First-principles data

r²SCAN gives a Ga dangling bond (backed by three N) with added O near the interface of SiO2 on the polar faces of GaN (0.6 Å from the SiO₂/Ga-face GaN(0001) interface (interface 1), on the GaN side) (remark: one site in one model; shallow levels aren't counted; a lower structure may be missing; the passivant also bonds to other atoms; a nearby site is lower; a lower state of another sort isn't counted) a thermodynamically stable charge state for EF at the GaN valence band maximum of 1 e and a favored charge state under n-type-limit conditions, EF = EC of GaN of -1 e. HISS predicts that an N vacancy near the Si₃N₄/GaN interface, polar faces of GaN (a-Si₃N₄/GaN(000-1) N-face, interface 2, 1.4 Å into the a-Si₃N₄, site bonded to 3 Si) (remark: one site in one model; shallow levels aren't counted) has a thermodynamically stable charge state for EF at the GaN valence band maximum of 1 e and a favored charge state under n-type-limit conditions, EF = EC of GaN of -1 e. TASK gives a near-interface interstitial O atom in the Al₂O₃-on-GaN(0001) stack (3.1 Å into the amorphous Al2O3 from interface 1, the Ga face, (0001), of GaN against Al2O3, bonded to 2 Al + 1 O at charge 0, bonded to 3 Al at charge -2) (remark: one site in one model; shallow levels aren't counted) a thermodynamically stable charge state for EF at the GaN valence band maximum of 0.00 e and a favored charge state under n-type-limit conditions, EF = EC of GaN of -2 e. r²SCAN gives a dangling bond on an N atom bonded to three Ga, near the Al₂SiO₅–GaN(0001) interface (1.2 Å from the Al₂SiO₅/N-face GaN(000-1) interface (interface 2), on the GaN side) (remark: one site in one model; shallow levels aren't counted) a thermodynamically stable charge state for EF at the GaN valence band maximum of 0.00 e and a favored charge state under n-type-limit conditions, EF = EC of GaN of -1 e. TASK predicts that an N vacancy near the heterointerface of Al₀.₂₅Ga₀.₇₅N grown pseudomorphically on GaN(0001) (GaN side of interface 2, the N-face (000-1) of GaN facing Al₀.₂₅Ga₀.₇₅N, 6.2 Å in, 4 Ga neighbours) (remark: one site in one model; shallow levels aren't counted) has a thermodynamically stable charge state for EF at the GaN valence band maximum of 1 e and a favored charge state under n-type-limit conditions, EF = EC of GaN of -1 e.